Calculated properties

a mean-field microkinetic model on rev-vdW-DF2 (worse than guessing on published processes) gives thermal ALD of ScSi on Sc/Si-terminated ScSi(010) (axes c < a < b) from Sc(MeCp)3, then SiCl4, then H2 (doses: 10 Pa for 2 s then 100 Pa for 10 s then 100 Pa for 10 s, with 5 s purges) (remark: this model missed its lab check; the model has no silicide that is richer in Si; growth from the precursor alone may be false; the precursor already loosens a ligand as it lands; the model has no sink for the precursor's carbon, so any that stays limits growth; some by-products' volatility is assumed; saturation is unsure, as dense layers rebuild the surface; by-products leave only because the model's crowding weakens their binding; self-limited growth, off the film's composition, with solid C favoured) a net Sc growth per cycle (400 °C) of 0.20 atoms/nm².